DFT results

| Crystal | Symmetry | Functional | Remark | Formation energy [eV/atom] |
|---|---|---|---|---|
| SrCuAsF | P4/nmm | TM | doubtful: it includes the strain energy of another functional's geometry | -1.83 |